DFT results

r²SCAN run on Ca8N2P2TeSe in Amm2 (remark: doubtful: the cell and its end members may not have kept one structure) finished: enthalpy of mixing ΔH_mix from the Cmcm end members Ca4NPTe and Ca4NPSe = 2.690 meV atom⁻¹